DFT results

compound  case  functional  remark  thermochemical threshold at 0 K [eV]
reaction IrOBr3(g) + e⁻ → IrBr3⁺(g) + O(g) + 2e⁻  -  ωB97M-V//ωB97X-D3(BJ)  not checked against measurements; a ground state's spin is unsure  13.08
reaction SiClI(g) + e⁻ → SiCl⁺(g) + I(g) + 2e⁻  -  ωB97M-V//ωB97X-D3(BJ)  not checked against measurements  10.04
gas-phase dissociative electron attachment e⁻ + Ir(acac) → Ir⁻ + acac  acac: acetylacetonato  PBE0-D3(BJ)//ωB97X-D3(BJ)  not checked against measurements  1.73
the gas-phase dissociative ionization e⁻ + GeHMe2 → GeMe2⁺ + H + 2 e⁻  -  CCSD(T)//ωB97X-D3(BJ)  not checked against measurements  10.25
dissociative electron attachment to gas-phase MgF yielding F⁻ and Mg  -  PBE0-D3(BJ)//ωB97X-D3(BJ)  not checked against measurements  1.19
gas-phase dissociative electron attachment e⁻ + Ni(C2Me2)(CO)2 → Ni(C2Me2)(CO)⁻ + CO  C2Me2: 2-butyne  ωB97M-V//ωB97X-D3(BJ)  not checked against measurements; the double hybrid and the other functionals disagree  1.09
dissociative electron attachment to gas-phase WH2F4 yielding WHF4⁻ + H  -  B2GP-PLYP-D3(BJ)//ωB97X-D3(BJ)  not checked against measurements  -0.25
gas-phase dissociative ionization e⁻ + GeMe2(NH2) → GeMe2⁺ + NH2 + 2 e⁻  -  PBE0-D3(BJ)//ωB97X-D3(BJ)  not checked against measurements  10.30
gas-phase dissociative electron attachment e⁻ + Si(tBu)Cl3 → Si(tBu)Cl2 + Cl⁻  -  ωB97M-V//ωB97X-D3(BJ)  not checked against measurements  1.30
gas-phase ion-pair formation e⁻ + Ir(Me-amd)(C2H4)2 → Ir(C2H4)2⁺ + Me-amd⁻ + e⁻  Me-amd: N,N'-dimethylacetamidinato  PBE0-D3(BJ)//ωB97X-D3(BJ)  not checked against measurements; a ground state's spin is unsure  9.30
reaction InCl2(NH3)(g) + e⁻ → InCl2⁻(g) + NH3(g)  -  PBE0-D3(BJ)//ωB97X-D3(BJ)  not checked against measurements  -2.33
the gas-phase dissociative ionization e⁻ + Co(CO)2(NO) → Co(CO)2⁺ + NO + 2 e⁻  -  CCSD(T)//ωB97X-D3(BJ)  not checked against measurements; a large triples correction  8.90
gas-phase dissociative ionization e⁻ + PhSH → C6H5S (SMILES [S]c1ccccc1) + H⁺ + 2 e⁻  parent molecule: benzenethiol  ωB97M-V//ωB97X-D3(BJ)  not checked against measurements  16.83
gas-phase dissociative ionization e⁻ + Rh(MeCp)(CO) → Rh(MeCp)⁺ + CO + 2 e⁻  -  PBE0-D3(BJ)//ωB97X-D3(BJ)  not checked against measurements; a ground state's spin is unsure  8.38
dissociative electron capture by gaseous OsBr3 to give OsBr2 + Br⁻  -  B2GP-PLYP-D3(BJ)//ωB97X-D3(BJ)  not checked against measurements  -0.52
gas-phase ion-pair formation e⁻ + Co(allyl)(CO)3 → Co(allyl)(CO)2⁻ + CO⁺ + e⁻  -  ωB97M-V//ωB97X-D3(BJ)  not checked against measurements; the double hybrid and the other functionals disagree  14.29
the gas-phase dissociative electron attachment e⁻ + MoMe(CO)3 → Mo(CO)3⁻ + CH3  -  PBE0-D3(BJ)//ωB97X-D3(BJ)  not checked against measurements  0.39
neutral loss of O2CH on electron ionization of gaseous Ca(O2CH)2 (products: Ca(O2CH)⁺ + O2CH + 2 e⁻)  -  B2GP-PLYP-D3(BJ)//ωB97X-D3(BJ)  not checked against measurements  11.43
SH⁻ formation via the gas-phase ion-pair process V(SH) + e → SH⁻ + V⁺ + e  -  CCSD(T)//ωB97X-D3(BJ)  not checked against measurements  7.66
gas-phase ion-pair formation e⁻ + Al(C5Me5)Me2 → Al(C5Me5)Me⁺ + CH3⁻ + e⁻  -  r²SCAN-D4//ωB97X-D3(BJ)  not checked against measurements  7.81
gas-phase ion-pair formation e⁻ + Ni(MeCp)(OH) → Ni(OH)⁺ + MeCp⁻ + e⁻  -  PBE0-D3(BJ)//ωB97X-D3(BJ)  not checked against measurements  10.18
O⁻ formation via the gas-phase ion-pair process BiO + e → O⁻ + Bi⁺ + e  -  CCSD(T)//ωB97X-D3(BJ)  not checked against measurements; an atom's spin-orbit lowering may be too small  9.53
dissociative electron attachment to gas-phase CHF2Cl yielding CHF2⁻ + Cl  -  PBE0-D3(BJ)//ωB97X-D3(BJ)  not checked against measurements  3.13
gas-phase dissociative ionization e⁻ + AlMe2(iPr) → AlMe2 + iPr⁺ + 2 e⁻  -  PBE0-D3(BJ)//ωB97X-D3(BJ)  not checked against measurements  10.23
the gas-phase dissociative electron attachment e⁻ + TaCl4(OMe) → TaCl3(OMe) + Cl⁻  -  B2GP-PLYP-D3(BJ)//ωB97X-D3(BJ)  not checked against measurements  0.51
the gas-phase ion-pair formation e⁻ + WFCl → WF⁺ + Cl⁻ + e⁻  -  B2GP-PLYP-D3(BJ)//ωB97X-D3(BJ)  not checked against measurements; a ground state's spin is unsure  9.43
the gas-phase dissociative ionization e⁻ + nHexNH2 → CH3CH2CH2CH2CH2⁺ (rearranged) + CH2NH2 + 2 e⁻  parent molecule: hexylamine  r²SCAN-D4//ωB97X-D3(BJ)  -  10.02
gas-phase dissociative ionization e⁻ + EtOH → OEt + H⁺ + 2 e⁻  parent molecule: ethanol  CCSD(T)//ωB97X-D3(BJ)  a structure keeps a stray imaginary mode  18.03
reaction SbFBr(g) + e⁻ → SbBr⁺(g) + F(g) + 2e⁻  -  r²SCAN-D4//ωB97X-D3(BJ)  not checked against measurements  12.65
reaction Co(CO)3(NO)(g) + e⁻ → Co(CO)3⁻(g) + NO(g)  -  PBE0-D3(BJ)//ωB97X-D3(BJ)  not checked against measurements; the double hybrid and the other functionals disagree  0.30
gas-phase dissociative ionization e⁻ + AlMe2Cl → AlMeCl⁺ + CH3 + 2 e⁻  -  r²SCAN-D4//ωB97X-D3(BJ)  not checked against measurements  10.32
gas-phase dissociative ionization e⁻ + RuMeCl2 → RuMeCl + Cl⁺ + 2 e⁻  -  PBE0-D3(BJ)//ωB97X-D3(BJ)  not checked against measurements; a ground state's spin is unsure  16.65